Computed values

PET-OMAD-S+D3(BJ) (machine-learned potential) run on Sr₂GaP₂O₈F₂ (space group #14), -0.75% isotropic strain within the (001) plane finished: softest optical mode frequency at q = 0 (negative if unstable) = 60.51 cm^-1
PBEsol run on MoCo₅ intermetallic (space group #65) finished: softest optical mode frequency at q = 0 (negative if unstable) = 172.9 cm^-1
PBEsol run on Ca₂MgCu₂ intermetallic (space group #71) finished: softest optical mode frequency at q = 0 (negative if unstable) = 103.3 cm^-1
PBEsol run on Li₂NiIn intermetallic (space group #216) finished: softest optical mode frequency at q = 0 (negative if unstable) = 160.9 cm^-1
PBEsol run on Co3IrNi2 (space group P2/m) finished: softest optical mode frequency at q = 0 (negative if unstable) = 105.2 cm^-1
EAM (force field) run on Ta₅Pd intermetallic (space group #123) finished: softest optical mode frequency at q = 0 (negative if unstable) = 69.53 cm^-1
PET-OMat-S (machine-learned potential) run on YCoMn intermetallic (space group #51) finished: softest optical mode frequency at q = 0 (negative if unstable) = 92.17 cm^-1
LDA run on Cl (space group Cmce) (remark: doubtful: it relaxed to a cell whose proportions differ from the given one's by over 8%) finished: softest optical mode frequency at q = 0 (negative if unstable) = 32.18 cm^-1